DFT results

When InBiSe2 (C2/c) is calculated with HSE06, the electronic DOS in a window of about ±0.2 eV centered on the Fermi energy is 0.156 states/eV per atom.

We ran PBEsol on SrScSb (#139) and found that its electronic DOS in a window of about ±0.2 eV centered on the Fermi energy is 1.280 states/eV per atom.

We ran PBEsol on La2Pd4P3 (I-4m2) and found that its incompressibility is 138 GPa.

We ran PET-OMAD-S (machine-learned potential) on Ba2CdN2 (#139) and found that its heat of formation is -0.3 eV/atom.

We ran PBEsol on CoIrSi4 (#123) and found that its lowest zone-center optical phonon frequency (negative if imaginary) is 135.9 cm⁻¹.

We ran LDA on TaPtS2Te2 (P2/m) (remark: doubtful: it relaxed to a cell whose proportions differ from the given one's by over 8%) and found that its volume is 21 Å3/atom.

When Ti6Nb3FeRu2 (#65) (-1.5% uniaxial strain along [100]) is calculated with PBEsol, the calculated bandgap energy is 0.0 eV.

We ran LDA on SnGe5Pb2 (Pmm2) (-2.25% uniaxial strain along [001]) and found that its electronic DOS in a window of about ±0.2 eV centered on the Fermi energy is 0.147 states/eV per atom.

When ZrTe (Fm-3m) is calculated with PBEsol, the electronic DOS in a window of about ±0.2 eV centered on the Fermi energy is 1.012 states/eV per atom, the average vF is 5.812 10⁵ m/s, the Hill shear modulus is 24.17 GPa, the polycrystalline Young's modulus (Hill) is 66.90 GPa, the relative energy vs. the P-6m2 polymorph is 432.3 meV atom⁻¹ and the Poisson's ratio νH in the Hill approximation is 0.384.

We ran PBEsol on GeSn2Se2Te (#42) and found that its crystal density is 6.287 g cm⁻³, its average nearest-neighbor distance is 2.848 Å, its lattice constant a is 5.930 Å, its unit cell dimension b is 17.85 Å, its unit-cell edge length c is 5.945 Å and its mean distance d_avg of the 6 nearest atoms from the Ge site is 2.919 Å.

We ran HSE06+BSE on double perovskite LiLa2TaO6 (at 12 GPa) (remark: doubtful) and found that its lowest direct exciton binding energy is 0.669 eV, its EX (lowest bright state) is 5.061 eV and its real part of the complex refractive index at 589 nm with excitonic effects is 2.223.

We ran r2SCAN on LuSc2ZnN (#123) and found that its electronic DOS in a window of about ±0.2 eV centered on the Fermi energy is 0.611 states/eV per atom, its Hill shear modulus is 83.22 GPa, its polycrystalline Young's modulus (Hill) is 198.9 GPa, its second-order elastic constant C11 is 208.1 GPa, its second-order elastic constant C12 is 71.71 GPa and its second-order elastic constant C13 is 46.03 GPa.

When Ba2Al2O5 (#123) (at 10 GPa) is calculated with r2SCAN, the electron band mass is 0.67 m0.

We ran HISS on Ca4Ni4Al (#12) and found that its calculated bandgap energy is 0.0 eV.

When HfPdHg2 (P4/mmm) is calculated with PET-OMat-S (machine-learned potential) (remark: without LO-TO splitting), the maximum zone-center phonon frequency (no LO-TO splitting) is 119 cm⁻¹.

When Ag3Cd2SbO6 (#12) (on the lattice of Ag3Cd2BiO6) is calculated with HSE06, the calculated minimum vertical band gap is 1.464 eV.

We ran PET-MAD-S 1.6 (machine-learned potential) on IrPd4Zn5 (#123) and found that its lowest zone-center optical phonon frequency (negative if imaginary) is 55.51 cm⁻¹.

When Ta5Mn4Co (#123) (at 16 GPa) is calculated with PBEsol, the electronic DOS in a window of about ±0.2 eV centered on the Fermi energy is 0.445 states/eV per atom, the spin polarization near the Fermi level is 13.71 % and the maximum local spin moment is 0.985 μ_B.

When BaSrRhGe (#160) (-2% biaxial strain in the (0001) plane) is calculated with r2SCAN, the electronic DOS in a window of about ±0.2 eV centered on the Fermi energy is 0.978 states/eV per atom, the strain energy Es is 8.288 meV atom⁻¹ and the average in-plane normal stress (+ tensile, − compressive) is -1.895 GPa.

We ran BLYP on Ni5Pd (P4/mmm) and found that its volume is 12 Å3/atom.

When CsUZrTe5 (#51) is calculated with PBEsol+SOC (remark: doubtful), the net magnetic moment μ is 0.2 μB per atom.

When CsZnP (P-6m2) is calculated with PBEsol, the directionally averaged hole effective mass (harmonic mean) is 0.241 m0.

We ran rev-vdW-DF2 on TiSe3 (Cmcm) (-2.4% biaxial strain in the (010) plane) and found that its volume is 21 Å3/atom.

When Al2GaN2As (#107) is calculated with r2SCAN, the heat of formation is -0.3 eV/atom.